Calculated properties

the gas-phase protolysis HfF4 + CH3OH → Hf(CH3O)F3 + HF by CCSD(T)//ωB97X-D3(BJ) (remark: the same calculation in ωB97M-V missed its lab check on transition metals' reaction enthalpies) -> reaction enthalpy at 298 K 24.4 kJ/mol
isolated selenium adatom on an unsupported 2H-MoSe₂ monolayer by r2SCAN+rVV10 + spin-orbit coupling (remark: such values missed their lab check) -> transition level above valence band (0/-1) 1.82 eV, transition level below conduction band (0/-1) -0.36 eV, transition level relative to the vacuum level (0/-1) -3.66 eV
polar orthorhombic (Pca21) HfO2 with Zr on 50% of the cation sites, with the dopants filling adjacent cation planes in turn, normal to the polar phase's b axis, stress-free, Hf16Zr16O64 cell, uniform polarization reversal with the polar and spacer layers swapping roles by DFT (r2SCAN) (remark: the same calculation in r2SCAN+rVV10 missed its lab check; another path to the same state is lower; real films switch at far lower fields) -> intrinsic coercive field from the path's steepest slope (forward) 14.1 MV/cm, intrinsic coercive field from the path's steepest slope (backward) 13.9 MV/cm
added In atom in hydrogenated amorphous silicon carbide with 42% H (SiC:H), 0 charge state, average over supercells by PBEsol on r2SCAN geometries (remark: not checked against measurements; the glass is a bond-switching model; charge or spin leaves the guest in some cells) -> barrier to migrate 10 Å from its lowest site 1.69 eV
H–Si(111) (one Si–H bond per surface Si), band of the umbrella of CH3 bonded to Si (3 modes per cell) at the reacting site after the step Si-H* + SiMe3(NMe2) → Si-SiMe3* + HNMe2, 1.2 nm² supercell by DFT-PBEsol (remark: not checked against measurements; the product may have lower forms; rough, from few k-points) -> infrared intensity (per cell, summed over both in-plane directions) 34 km/mol
gaseous PbCl2 by PBE0-D3(BJ) -> Pb-Cl distance (centre to ligand) 2.454 Å, intrinsic atomic orbital charge on the central Pb 0.83 e, Bader charge on the central Pb 1.17 e
a-InGaZnO₄ (cooling rate 3 K/ps), H atom (neighbours Ga at 1.58 Å (which has 3 O), Zn at 2.04 Å (3 O); nearest O at 2.35 and 2.63 Å) at interstitial H (charge -1; as H on metal; nearest metals Ga at 1.6 Å, Zn at 2.0 Å, Ga at 2.7 Å, Ga at 2.8 Å and Zn at 3.0 Å) by HSE06 on r2SCAN geometries (remark: such values missed their lab check, which had only other elements; a learned potential made the glass; usually not the lowest form at this charge) -> quadrupole coupling C_Q of ²H 0.081 MHz, field-gradient asymmetry η 0.08
aqueous cleavage of the Si-Si bond of Si(OH)-Si across the dimer of a nine-atom cage cut from Si(100) and capped with H (a cluster model of silicon) by HF, with 3 extra explicit water molecules and 1 M etchant, via an associative route by ωB97M-V/C-PCM//B3LYP-D4 (remark: this method missed its lab check) -> Gibbs energy barrier at 25 °C (largest rise from the reactants or any minimum reached first) 67.5 kJ/mol, log10 of the Eyring rate per bond in s⁻¹ (25 °C, 1 mol/L of etchant) 1.0
Si_2O≡Si dangling bond near the interface in Si(001)/SiO₂/HfO₂, 0.6 Å into the Si from interface 1, the upper (001) face of Si against SiO2, total charge 0, reaction: Si-H → H in one of that atom's back bonds by hybrid DFT (HSE06) (remark: one path at one site in one model; the end is hardly a minimum; this method missed its lab check) -> reverse barrier 0.01 eV, reaction energy (final less initial state) 2.18 eV
Cl⁻ + WF₂Cl₂ dissociation channel of isolated WF₂Cl₃⁻ by ωB97M-V//ωB97X-D3(BJ) (remark: not checked against measurements) -> dissociation energy at 0 K 2.89 eV
addition RuOF₄(g) + H₂O(g) → Ru(OH)₂F₄(g) by PW6B95-D3(BJ)//ωB97X-D3(BJ) (remark: not checked against measurements; spin-contaminated) -> activation enthalpy at 298 K (from separated reactants, singlet path) 147.8 kJ/mol
Cl-adsorbed Pt(110) (θ = 13.8 Cl/nm², initially adsorbate-free surface), surface unit cell of 0.87 nm² by r2SCAN+rVV10 (remark: a rebuilt layer, which a real surface needn't reach; its electronic state is in doubt; r2SCAN+rVV10's magnetism here may be an artefact) -> mean Bader charge before the modification (lifted surface Pt bonded to 6 Cl of the added atoms) -0.03 e, mean Bader charge after the modification (lifted surface Pt bonded to 6 Cl of the added atoms) 1.06 e